Crystal & Symmetry & System & Theory & Remark & Conduction-band effective mass [mₑ] & experiment \\
\hline
C₂H₄O₂SSe & Pc, No. 7 & at 6 GPa & TM & - & 0.81 & - \\
C₁₂H₃₀I₄N₂ & C2/m, No. 12 & at 3 GPa & HSE06 & - & 1.68 & - \\
Pb₄CdSe₅ & I4/mmm, No. 139 & - & HSE06 & - & 0.21 & - \\
Sb₂TeO₆ & Cmce, No. 64 & - & PBEsol & - & 0.40 & - \\
HfZnY₂O₆ & C2/m, No. 12 & - & r2SCAN & - & 0.63 & - \\
Al₂GaIn₂N₅ & I4̄m2, No. 119 & - & PBEsol & - & 0.15 & - \\
CH₃N₃O₂Se & P1̄, No. 2 & +1.6% biaxial strain in the (010) plane, other dimensions held & r2SCAN+D3(BJ) & doubtful & 3.35 & - \\
TaAg₂LiSe₄ & I4̄, No. 82 & -1.5% uniaxial strain along [100] & SG4 & doubtful & 0.77 & - \\
La₂MgGeO₆ & R3̄, No. 148 & -2% biaxial strain in the (0001) plane & WC & - & 1.39 & - \\
CsYCl2Br2 & R3m & - & PBEsol & doubtful & 1.69 & - \\
Y₂Li₂SiS₆ & Cc, No. 9 & - & r2SCAN+SOC & - & 1.12 & - \\
BiYO₃ & P3̄m1, No. 164 & - & rSCAN & - & 0.57 & - \\
In₂CuNaSe₄ & I4̄2m, No. 121 & - & r2SCAN & - & 0.10 & - \\
PdTeBr & C2/m & - & MS2 & - & 0.33 & - \\
kesterite CZGeS & - & - & TASK & doubtful & 0.27 & - \\
Al₂Ga₃InN₆ & C222, No. 21 & - & SG4 & - & 0.19 & - \\
CuGa2PS2 & I-4m2 & +3% uniaxial strain along [001] & HSE06 & - & 0.19 & - \\
LiTcO₄ (lithium pertechnetate) & Cmcm, No. 63 & - & r2SCAN & - & 2.12 & - \\
Cu₂ScYO₄ & P3̄m1, No. 164 & -2.4% biaxial strain in the (0001) plane & PBEsol & - & 0.91 & - \\
Mg₂SnF₆ & P6̄2m, No. 189 & - & PBEsol & - & 0.59 & - \\
BiLuO₃ & R3c, No. 161 & - & r2SCAN & - & 0.74 & - \\
Lu4AlSiNO8 & P21/c & - & r2SCAN & - & 0.43 & - \\
3R-moly disulfide & R3m, No. 160 & +1.5% shear strain between [1-100] and [0001] & LDA & doubtful & 0.58 & MoS2 (P63/mmc): electron mass 0.85 m_e (approximate, electron-doped surface layer, density of order 1e13 cm-2, ARPES) \\
Pb3Zn4Te7 & Cm & - & BEEF-vdW & - & 0.73 & - \\
ZnSiSb2 & Pna21 & - & r2SCAN & - & 0.31 & - \\
IrY₆O₁₂ & R3̄, No. 148 & +1.5% uniaxial strain along [0001] & PBEsol & doubtful & 1.85 & - \\
Zn₂Si₂P₃Sb & C2, No. 5 & - & r2SCAN+D3(BJ)+SOC & - & 0.30 & - \\
WK₄O₅ & I4, No. 79 & - & revTPSS & - & 0.71 & - \\
C3H3BrN2O3 & P21/m & +1% biaxial strain in the (001) plane & r2SCAN+rVV10 & - & 4.34 & - \\
Na2ZnSiSe4 & I-4 & at 2 GPa & rev-vdW-DF2+U & - & 0.21 & - \\
PbTl₂HgBr₄ & C2/m, No. 12 & -1.5% biaxial strain in the (100) plane & WC & - & 0.30 & - \\
C₈H₆N₂S₆ & P2₁/c, No. 14 & at 2 GPa & LDA & - & 0.49 & - \\